DFT results

When n-type carriers in rock-salt PrN (Fm$\bar{3}$m) is calculated with r2SCAN + spin-orbit coupling (remark: The undoped crystal's own electrons and holes change the coefficient by 10 μV/K or more up to 10¹⁹ per cm³ at 300 K, up to 10¹⁹ at 600 K and up to 10²⁰ at 900 K, and the second set's often at heavier doping and lower temperature too. Those values hang on the gap, and on giving electrons and holes the same relaxation time. r2SCAN usually makes a gap too narrow. In the DFT code and without spin-orbit coupling, HSE06 gives these bands a gap of 0.54 eV), the maximum S²σ/τ at 300 K is 6.2 ×10¹⁰ W/(m K² s), the maximum S²σ/τ at 600 K is 18 ×10¹⁰ W/(m K² s) and the maximum S²σ/τ at 900 K is 34 ×10¹⁰ W/(m K² s).
We ran r2SCAN + spin-orbit coupling on positive charge carriers (holes) in Zn$_{2}$TiO$_{4}$ (Fd$\bar{3}$m) and found that its maximum S²σ/τ at 300 K is 16 ×10¹⁰ W/(m K² s), its maximum S²σ/τ at 600 K is 48 ×10¹⁰ W/(m K² s) and its maximum S²σ/τ at 900 K is 63 ×10¹⁰ W/(m K² s).